Simulation summary

According to PET-OMat-S (machine-learned potential), Zr2CoNiPd2Ge3 in Amm2, No. 38 has an enthalpy of formation of -0.57 eV atom⁻¹.
At the MS0 level, Mg5Zn in P-6m2, No. 187 (remark: doubtful: it includes the strain energy of another functional's geometry) shows an enthalpy of formation of 0.01 eV atom⁻¹.
At the rMS-RPBEl level, TaMo3Se6Te2 in P-6m2, No. 187 (remark: doubtful: it includes the strain energy of another functional's geometry) shows an enthalpy of formation of -0.48 eV atom⁻¹.
According to N12, VIr2Te6 in C2/m, No. 12 (remark: doubtful: it includes the strain energy of another functional's geometry) has an enthalpy of formation of -0.25 eV atom⁻¹.
According to PET-MAD-S 1.6 (machine-learned potential), Sr2Pt2InSn3 in Cm has an enthalpy of formation of -0.80 eV atom⁻¹.
At the MS1 level, RbMgMnCl6 in C2 (remark: doubtful: it includes the strain energy of another functional's geometry) shows an enthalpy of formation of -1.66 eV atom⁻¹.
At the GAM level, Sc5Bi in Cmmm, No. 65 (remark: doubtful: it includes the strain energy of another functional's geometry) shows an enthalpy of formation of -0.12 eV atom⁻¹.
At the r2SCAN meta-GGA level, SrSnS2F in P4/nmm, No. 129 shows an enthalpy of formation of -1.98 eV atom⁻¹.
According to SevenNet-0 (machine-learned potential), Na2ThP2 in P-3m1 has an enthalpy of formation of -0.86 eV atom⁻¹.
At the SevenNet-0+D3(BJ) (machine-learned potential) level, SrPb2Zr3F18 in Immm, No. 71 shows an enthalpy of formation of -3.35 eV atom⁻¹.
According to r²SCAN+D3(BJ)-ATM+SOC, CsK2At3 in P-3m1, No. 164 (remark: doubtful: it includes the strain energy of another functional's geometry) has an enthalpy of formation of -1.42 eV atom⁻¹.
At the r2SCAN meta-GGA level, Ni6Au2Sn4BiSb in P1, No. 1 shows an enthalpy of formation of -0.10 eV atom⁻¹.
According to BEEF-vdW, Zn3TaNb2F18 in Immm (remark: doubtful: it includes the strain energy of another functional's geometry) has an enthalpy of formation of -2.76 eV atom⁻¹.
According to r²SCAN+SOC, Au3Cu in Pmmn, No. 59 (remark: doubtful: it includes the strain energy of another functional's geometry) has an enthalpy of formation of -0.02 eV atom⁻¹. Measurements on Au3Cu (phase not stated) find a formation enthalpy of -16.1 kJ/mol (298 K).
According to PET-OMat-S (machine-learned potential), SrZn2In in R3m, No. 160 has an enthalpy of formation of -0.24 eV atom⁻¹.
At the N12 level, Na4GaI5 in C2/m (remark: doubtful: it includes the strain energy of another functional's geometry) shows an enthalpy of formation of -1.01 eV atom⁻¹.